hydrogen interstitial near the heterointerface of an amorphous Al₂O₃ film on amorphous InGa₃Zn₂O₈, d = 1.4 Å from interface 2 into a-InGa₃Zn₂O₈, bonding: 1 O (q = +1), 2 Ga (q = -1); HSE06 (remark: one site in one model); total spin moment in charge state +1: 0.00 μB; length of the shortest bond formed by the H atom, with O, charge state +1: 0.972 Å; IAO charge of the H atom, charge state +1: 0.39 e
monolayer puckered GeSe (free-standing) containing In_Ge; HSE06 (remark: such sites, shapes and spins missed their lab check); total magnetic moment (spin only) in charge state +1: 0.0 μB; minimum In–Se distance for defect charge +1: 2.59 Å; Bader charge of the In atom in charge state +1: 1.13 e; total magnetic moment (spin only) in charge state 0: 1 μB; minimum In–Se distance for defect charge 0: 2.70 Å; Bader charge of the In atom in charge state 0: 0.85 e
an O vacancy with added H near the interface of amorphous Al2O3 on amorphous InGaZn4O7, 6.4 Å into the amorphous InGaZn4O7 from interface 1; HSE06 (remark: one site in one model; the passivant doesn't stay bonded at the defect); total spin moment in charge state +2: 1 μB; length of the shortest bond formed by the H atom, with O, charge state +2: 0.985 Å; IAO charge of the H atom, charge state +2: 0.37 e; largest local magnetic moment by Hirshfeld analysis, on In, charge state +2: 0.34 μB
H_i near the interface of Al₀.₂₅Ga₀.₇₅N grown pseudomorphically on GaN(0001), site in GaN, distance to interface 1 = 5.3 Å, GaN(0001) of Ga polarity next to Al₀.₂₅Ga₀.₇₅N, q = +1: bound to 1 N, q = -1: bound to 3 Ga; HSE06 (remark: one site in one model); total spin moment in charge state -1: 0.00 μB; length of the shortest bond formed by the H atom, with Ga, charge state -1: 1.83 Å; IAO charge of the H atom, charge state -1: -0.25 e